We ran PBEsol ΔSCF on r2SCAN geometries on an O vacancy paired with a Ga-on-Zr substitution (V_O–Ga_Zr) in monoclinic ZrO₂ (charge -1, on the O site with 3 Zr at 2.05 to 2.16 Å, atom: Zr with 6 O at 2.00 to 2.26 Å, 2.2 Å from the defect) (remark: such values missed their lab check, which had only other elements) and found that its core-level Zr 3d binding-energy shift (relative to the perfect crystal) is -0.41 eV.